{"compound": "InGaN2", "space_group": "R3m", "method": "PET-OMat-S (machine-learned potential)", "E_form [eV/atom]": -0.2}
{"compound": "ZrTiNi2", "space_group": "Pm", "method": "PET-OMat-S (machine-learned potential)", "remark": "doubtful", "E_form [eV/atom]": -0.4}
{"compound": "In2GaAlO6", "space_group": "P-6m2", "method": "DFT (PBE)", "remark": "doubtful: it includes the strain energy of another functional's geometry", "E_form [eV/atom]": -1.9}
{"compound": "BaAg2S2", "space_group": "P-3m1", "method": "SevenNet-l3i5 (machine-learned potential)", "E_form [eV/atom]": -0.9}